Simulation summary

According to PBEsol+D3, monoclinic Al2InSb3(100) surface (#5) (d_slab = 6.7 Å) (remark: doubtful: it includes the strain energy of another functional's geometry) has a γ_surf of 0.73 J m-2.

At the r2SCAN+rVV10 level, a neutral V_Ni center (13-fold site) in hexagonal Zn2Ni6Ge (#189) (27 atoms per supercell, pure elements as reference) (remark: doubtful: it includes the strain energy of another functional's geometry) shows a defect formation energy of 1.26 eV.